Task: estimate the HSE06 on r2SCAN geometries result for an O atom (bonded to 2 In, 1 Ga and 1 Zn; 2.50 Å from the defect) at an O vacancy holding two H (charge +2; as one H on metal and a hydroxyl; the missing O was bonded to 2 In, 1 Ga and 1 Zn; nearest metals Ga at 2.0 Å, In at 2.2 Å, Zn at 2.5 Å, In at 2.5 Å and Zn at 3.2 Å) in am-InGaZnO₄ (remark: such values missed their lab check; a learned potential made the glass).
Answer: oxygen-17 quadrupolar coupling C_Q -2.43 MHz